Computed values

With PBE0-D3(BJ)/SMD//B3LYP-D4, we obtain for H3PO4-mediated Si–N bond cleavage in the Si(NH2)2F-NHSiH3 cluster model of SiN_x in water (6 added explicit waters, c(etchant) = 1 mol/L, associative path instead of the lowest path located) (remark: this method missed its lab check; ωB97M-V's Si-N barriers are far below those from measured etch rates) a free energy of activation ΔG_act (25 °C, max. rise from reactants or any prior minimum) of 32.7 kJ mol⁻¹. With PBE0-D3(BJ)/SMD//B3LYP-D4, we obtain for the aqueous cleavage of the Si-O bond of Si(CH2Cl)(OH)2-OSiH3 (a cluster model of a low-k film or a silane's monolayer) by HF2⁻ (plus 3 explicit H2O, etchant conc. 1 M, proceeding associatively) (remark: this method missed its lab check) a free energy of activation ΔG_act (25 °C, max. rise from reactants or any prior minimum) of 59.5 kJ mol⁻¹ and a log10 of the per-bond transition state theory rate in s⁻¹ at 25 °C in 1 M etchant of 2.4. Calculations on the aqueous cleavage of the Ge-Ge bond of GeH(GeH3)(OH)-GeH3 (a cluster model of germanium) by water (3 further explicit waters, in pure water, direct path with no adduct) with LC-ωPBE-D3(BJ)/SMD//B3LYP-D4 (remark: this method missed its lab check; ωB97M-V's barriers for Ge and SiGe are far above those from measured etch rates) yield a free energy of activation ΔG_act (25 °C, max. rise from reactants or any prior minimum) of 156.0 kJ mol⁻¹ and a common logarithm of the transition-state theory (TST) rate per bond per second in pure water at 25 °C of -14.5. With ωB97M-V/C-PCM//B3LYP-D4, we obtain for the aqueous cleavage of the Si-Si bond of Si(OH)3-SiH3 (a cluster model of silicon) by NH2O⁻ (3 further explicit waters, etchant at 1 mol/L, associative path) (remark: this method missed its lab check; B3LYP-D4 and ωB97M-V disagree, so the saddle may be misplaced) a free energy of activation ΔG_act (25 °C, max. rise from reactants or any prior minimum) of 42.5 kJ mol⁻¹ and a log10 of the per-bond transition state theory rate in s⁻¹ at 25 °C in 1 M etchant of 5.3. With ωB97M-V/SMD//B3LYP-D4, we obtain for the aqueous cleavage of the Ge-Ge bond of Ge(GeH3)(OH)2-GeH3 (a cluster model of germanium) by water (helped by HF) (3 further explicit waters, etchant at 1 mol/L, an alternative to the lowest path found, direct path with no adduct) (remark: this method missed its lab check; ωB97M-V's barriers for Ge and SiGe are far above those from measured etch rates) a free energy of activation ΔG_act (25 °C, max. rise from reactants or any prior minimum) of 150.9 kJ mol⁻¹. Calculations on the neutral aqueous hydrolysis of Si(SiH3)(OH)2-H (a molecular model of silicon) at the Si–H bond (+3 explicit H2O, pure H2O, associative) with ωB97M-V/C-PCM//B3LYP-D4 (remark: this method missed its lab check) yield a free energy of activation ΔG_act (25 °C, max. rise from reactants or any prior minimum) of 100.5 kJ mol⁻¹ and a common logarithm of the transition-state theory (TST) rate per bond per second in pure water at 25 °C of -4.8. With PBE0-D3(BJ)/SMD//B3LYP-D4, we obtain for the splitting of the Si–N linkage of Si(NH2)3-NHSiH3 (a molecular model of silicon nitride) by a pair of HF molecules in aqueous media (associative route in 1 M pre-associated etchant with 3 extra explicit solvent waters) (remark: this method missed its lab check; probably overstates the barrier, as another protonated group would leave first; ωB97M-V's Si-N barriers are far below those from measured etch rates) a free energy of activation ΔG_act (25 °C, max. rise from reactants or any prior minimum) of 46.2 kJ mol⁻¹ and a log10 k (Eyring, per bond, k in s⁻¹, 25 °C, 1 M preassociated etchant) of 4.7. With PBE0-D3(BJ)/SMD//B3LYP-D4, we obtain for the aqueous cleavage of the In-O bond of InF2(H2O)-OIn(OH)2(H2O) (a cluster model of In2O3) by F⁻ (3 further explicit waters, etchant at 1 mol/L, a path on which the metal first binds the new group) (remark: this method missed its lab check; the metal has fewer neighbors than in many solids, so may react far more easily than its film; the metal may hold too few waters; ωB97M-V's barriers on metals are below measured ones; forms with a further bridge, which can be much lower, were left out) a free energy of activation ΔG_act (25 °C, max. rise from reactants or any prior minimum) of 48.5 kJ mol⁻¹ and a log10 of the per-bond transition state theory rate in s⁻¹ at 25 °C in 1 M etchant of 4.3.